Simulation summary

At the HSEsol level, MgSi2 in P42/mnm shows a calculated bandgap energy of 0.00 eV.
According to DFT (r2SCAN), chalcopyrite AgAlS<sub>2</sub> (+3% shear strain between [110] and [001]) (remark: doubtful) has a hole conductivity effective mass (directional harmonic mean) of 1.309 m_0.